Calculated properties

We ran DD-PBE0 on HSE06 geometries on the cobalt interstitial in c-Si (charge 0, spin 1/2, about D3d symmetry, nucleus: Si with 4 Si at 2.35 to 2.36 Å, 3.55 Å from the atom with the most spin, mean of 6 alike) (remark: not HSE06's ground state) and found that its spin density integrated over the atom's Voronoi cell is 0.002 electrons.
We ran DD-r2SCAN on a silicon vacancy complexed with a substitutional tin impurity at the silicon site in alpha-quartz SiO2 (net magnetization 0 μB (q = -2), 1 μB (q = -3)) (remark: the same atoms are lower as another defect; a lower electronic state was found; it has rearranged away from the named sites; one charge is never the lowest (negative U); an unsure charge correction; one vibration describes it poorly; such values missed their lab check) and found that its electron–phonon coupling strength (Huang–Rhys factor) in charge state -2, from the geometry of charge state -3 is 110, its effective mode energy in charge state -2, one-dimensional -2/-3 configuration coordinate is 63 meV, its effective mode energy in charge state -3, one-dimensional -2/-3 configuration coordinate is 79 meV and its free-to-bound emission linewidth at 0 K (hole capture in charge state -3) is 0.50 eV.
When an ordered monolayer of the alcohol C8H18O (R-OH → RO* + H*, R = octyl, H* on a surface anion) on pristine anatase TiO2(101) (2-molecule cell, 3.45 molecules/nm²) is calculated with r2SCAN+rVV10 on rev-vdW-DF2 geometries (remark: this kind of calculation missed its lab check; such changes were mostly too negative; protons moved, so the layer isn't quite the equation's product), the work function shift ΔΦ on coating (vacuum-level step, excluding band bending) is -1.84 eV.
We ran PBEsol ΔSCF on r2SCAN+rVV10 geometries on a surface Co atom (bonded to 9 Co, and to C of the adsorbate; level with the adsorbate-free surface's top heavy atom; one of 8 alike) beside the adsorbed product of the step AlMe* → Al* + Me* (earlier: AlMe3 monomer dissociates at its bond to Me, then the fragment gives Me to the face) on bare Co(0001) (coverage 1.19 per nm²) (remark: its lab check passed, but had no case like this; its calibration, in a metal, may not carry over; the product may have lower forms; about the mean of a spin-split line) and found that its Co 2p3/2 core-level binding energy (CLBE, Fermi-level reference, aligned to one measured peak) is 778.20 eV.
When the recoil ejection of HfF from the surface of initially bare monoclinic HfO2(-111), then modified (added HF: 3.1 per nm²) (kick along the outward normal to the group HfF as a whole, which has 5 Hf-O bonds to the surface and whose Hf lies 2.23 Å below the highest atom, 1.31 nm² cell at 0 K) is calculated with PBEsol on r2SCAN geometries (remark: not checked against measurements), the frozen-geometry removal energy E_rem of neutral HfF is 19.76 eV.
We ran DFT-r2SCAN on a substitutional lithium impurity at the gallium site in GaAl3P4 (space group P-43m, no. 215) (ordered phase of the alloy) (remark: this charge state isn't settled) and found that its QTAIM charge of the Li atom with the defect in the 0 charge state is 0.86 e.
When bulk AlAs (F-43m) in which 3.12% of the arsenic sites are occupied by tellurium (impurity density 6.8×10²⁰ cm⁻³) (periodic dopants in charge state q = 0, undoped lattice parameters from r2SCAN, w/o SOC) is calculated with DFT-r2SCAN (remark: not checked against measurements), the ΔE_VBM (doped minus undoped, host cores aligned) is -0.049 eV, the VBM spectral weight is 100 %, the atom-projected weight of Te at the valence band edge EV is 2.8 %, the ΔE_CBM (doped minus undoped, host cores aligned) is -0.050 eV, the spectral weight retained by the conduction band edge is 99 % and the Te share of the CB edge is 2.7 %.
We ran G₀W₀@r2SCAN + r2SCAN relaxation energies on W on Si's site in Si2CN4 (space group Aea2) (remark: spin-orbit coupling matters here, and is left out; less sure for a partly filled d or f shell; a charge may not be stable; an unsure finite-size correction; the carriers may be the host's own; the host's gap may be too narrow; not converged with the cell's size; not checked against measurements) and found that its (2-/3-) CTL above the VBM is 6.23 eV and its (3-/4-) CTL above the VBM is 6.46 eV.